DFT results

compound & space group & case & method & result \\
\hline
MgBe2Te3 & Cc & interstitial hydrogen (H(i)) & r2SCAN+rVV10 with HSE06 band edges & ε(1+/1-) − Ev 0.89 eV; Ec − ε(1+/1-) 1.87 eV \\
SrCa5O6 & C2/m & fluorine-for-oxygen substitution (FO), Wyckoff position 8j (0.24, 0.33, 0.75) & r2SCAN with HSE06 band edges & ε(1+/0) − Ev 5.16 eV; Ec − ε(1+/0) 0.03 eV \\